DFT results

With rVV10+SOC, we obtain for VHf2SeS5 in Cm (at 2 GPa) a D(E) averaged from about 0.2 eV below to about 0.2 eV above E_F of 0.476 states/eV per atom, a largest single-site spin moment (m_max) of 1.138 Bohr magnetons and a maximum absolute m_orb over all atomic sites of 0.022 Bohr magnetons.

With mBJ, we obtain for C10H14O4Pt in P-1 (at 3 GPa) a m_e* of 2.77 m0.

Calculations on Ru2Pt2Ni5 in C2/m with r2SCAN-L (remark: doubtful: it includes the strain energy of another functional's geometry) yield a formation energy of 0.09 eV/atom.

With r2SCAN meta-GGA, we obtain for PdCu4 in P42/m (+2.4% biaxial strain in the (001) plane) a lattice strain perpendicular to the (001) planes of -3.631 %.

Calculations on Hg4S2SeTe in P3m1 with Stillinger-Weber (force field) (remark: without LO-TO splitting) yield a top zone-centre optical mode of 336 cm⁻¹.

Calculations on Y2ScNi9 in R-3m with SevenNet-0 (machine-learned potential) yield a C44 of 44.00 GPa, a Poisson's ratio (Hill) of 0.344, a polycrystalline longitudinal sound velocity of 5.318 km/s, a polycrystalline transverse sound velocity of 2.594 km/s and a Debye temperature from elastic constants of 359.4 K.

Calculations on Bi4As2S3 in P-3m1 with rVV10 yield a lowest optical-branch frequency at the BZ center (negative for an imaginary mode) of -30.97 cm⁻¹.

Calculations on K2NiF4-type barium orthostannate (-1% uniaxial strain along [110]) with r2SCANh yield a computed lowest direct band-gap energy E_dir of 4.691 eV and a median energy of optical transitions of 10.15 eV.

With HSE06 hybrid DFT, we obtain for LaHO2 in P21/m a computed band-gap energy of 5.50 eV.

With r2SCAN meta-GGA, we obtain for CrFe2Ru in P4mm (remark: not the ground state) a magnetic moment of 1.44 Bohr magnetons per atom.

With MVS, we obtain for KRhSe2 in R-3m (-1% uniaxial strain along [0001]) a m_e* of 0.38 m0.

Calculations on UCu2P2O10 in C2/m (+2% biaxial strain in the (010) plane) with r2SCAN meta-GGA yield a magnetic moment of 0.00 Bohr magnetons per atom.

With PET-OMat-S (machine-learned potential), we obtain for LiCoC2O6 in R-3 an arithmetic mean of the Voigt and Reuss shear moduli of 58.65 GPa, a Hill Young's modulus E_H of 140.3 GPa, a C11 of 258.9 GPa, a C12 of 40.59 GPa, a C13 of 6.24 GPa and a C33 of 123.8 GPa.

With rev-vdW-DF2, we obtain for ZrNiSb in Cmcm a volume of 20.6 Å3/atom.

Calculations on La2Sn2O7 (lanthanum stannate) in Fd-3m (+3% uniaxial strain along [110]) with HSE06 hybrid DFT yield a computed lowest direct band-gap energy E_dir of 4.261 eV, a strain energy of 8.190 meV/atom and a σ_uniaxial (tensile > 0) of 6.337 GPa. In experiments on unstrained La2Sn2O7 (pyrochlore, Fd-3m), the band gap is 4.3 eV.

With SevenNet-0 (machine-learned potential), we obtain for Li3PuO4 in I4/mmm an incompressibility of 100 GPa.

With rVV10, we obtain for C10H18Br2Sb4Te2Sn in P-1 (remark: without LO-TO splitting) a top zone-centre optical mode of 3045 cm⁻¹.

Calculations on Co5Ir in P4/mmm with DFT (PBEsol) yield a ρ_calc of 12.16 g/cm^3, an average nearest-neighbor distance of 2.456 angstrom, a lattice parameter a of 2.547 angstrom, a lattice parameter c of 10.25 angstrom and a first-shell ⟨d⟩ at the Co site of 2.511 angstrom.

Calculations on CoNiCuAl2 in P3m1 with DFT (PBEsol) yield a volume of 12.9 Å3/atom.

With DFT (PBEsol), we obtain for Mn3FePt4 in P4/mmm (on the lattice of Mn3FeCo4) a D(E) averaged from about 0.2 eV below to about 0.2 eV above E_F of 1.367 states/eV per atom, an electron spin polarization in an energy window around E_F of -42.11 %, a largest single-site spin moment (m_max) of 2.751 Bohr magnetons, a MAE (positive for easy axis) of 0.081 meV/atom, a MCA energy density (+ easy axis, − easy plane) of 1.176 MJ/m³ and an orbital contribution to the magnetic moment of the most magnetic element of 0.041 Bohr magnetons.

Calculations on Y3RuSn3Ge2 in P-62m with r2SCAN meta-GGA yield a D(E) averaged from about 0.2 eV below to about 0.2 eV above E_F of 0.510 states/eV per atom.

Calculations on Cd2Hg4Se3Te3 in P3m1 with Stillinger-Weber (force field) yield a C44 of 16.71 GPa, a Poisson's ratio (Hill) of 0.325, a polycrystalline longitudinal sound velocity of 3.106 km/s, a polycrystalline transverse sound velocity of 1.581 km/s and a Debye temperature from elastic constants of 168.3 K.

Calculations on AgCu5P in P4/mmm with revTPSS yield a volume of 12.9 Å3/atom.

With PET-OMat-S (machine-learned potential), we obtain for Cu3Ag3Sn2In2 in Pm a lowest optical-branch frequency at the BZ center (negative for an imaginary mode) of 32.14 cm⁻¹.

Calculations on CdBH5 in C2/c (-1.5% biaxial strain in the (001) plane) with HSE06 hybrid DFT yield a computed lowest direct band-gap energy E_dir of 3.621 eV and a hole effective mass (harmonic mean over directions) of 0.977 m0.

Calculations on SnGe3Pb6 in I-4m2 (-1.5% biaxial strain in the (001) plane) with PET-MAD-S 1.6 (machine-learned potential) yield a strain energy of 2.543 meV/atom and an average in-plane normal stress (+ tensile, − compressive) of -0.769 GPa.

With HSE06 hybrid DFT, we obtain for CoPt2Cu3 in Pmmm (+1% biaxial strain in the (001) plane) a computed band-gap energy of 0.00 eV.

With HSE06 hybrid DFT, we obtain for Pb3GeSe4 in I4/mmm a computed lowest direct band-gap energy E_dir of 0.508 eV and a median energy of optical transitions of 2.714 eV.

Calculations on BaTlO6I in P312 with DFT (PBEsol) yield an incompressibility of 77 GPa.

With WC, we obtain for Ta2Co2Al in P4/mbm a D(E) averaged from about 0.2 eV below to about 0.2 eV above E_F of 0.624 states/eV per atom.

Calculations on HfRh6Ga in P4/mmm with SCAN yield a D(E) averaged from about 0.2 eV below to about 0.2 eV above E_F of 0.754 states/eV per atom.

Calculations on MnCo4Al2Ga in Pmmm with r2SCAN meta-GGA (remark: doubtful) yield a volume of 11.6 Å3/atom.